Simulation summary

orthorhombic Zr3Au2Zn9 (Immm, No. 71) by r2SCAN -> heat of formation -0.33 eV atom⁻¹
monoclinic Na3Er2TmTe6 (C2/m, No. 12) by r²SCAN+rVV10 -> heat of formation -1.55 eV atom⁻¹
monoclinic CsAgPS3 (C2/m, No. 12) by r²SCAN+rVV10 -> heat of formation -0.72 eV atom⁻¹
orthorhombic CrRu5Ir6 (Cmmm, No. 65) by r2SCAN -> heat of formation -0.07 eV atom⁻¹
rhombohedral Sc4PdZn2In (R-3m, No. 166) by r2SCAN -> heat of formation -0.56 eV atom⁻¹
orthorhombic La2Ni4Ga3 (Cmce, No. 64) by r2SCAN -> heat of formation -0.47 eV atom⁻¹
orthorhombic Sc2MgGa3 (Fmmm, No. 69) by r2SCAN -> heat of formation -0.51 eV atom⁻¹
monoclinic SrCa2LaSe4 (P2/m, No. 10) by r²SCAN+rVV10 -> heat of formation -2.29 eV atom⁻¹
triclinic C8H16N2O12Se2V2 (P-1, No. 2) by r²SCAN+rVV10 -> heat of formation -0.80 eV atom⁻¹
triclinic C10H8Cl2N2S2Si (P-1, No. 2) by r²SCAN+rVV10 -> heat of formation -0.18 eV atom⁻¹
rhombohedral GeSbTe3 (R3m, No. 160) by r²SCAN+rVV10 -> heat of formation -0.06 eV atom⁻¹
tetragonal Zr2MnRu5Si2 (P4/mbm, No. 127) by r2SCAN -> heat of formation -0.65 eV atom⁻¹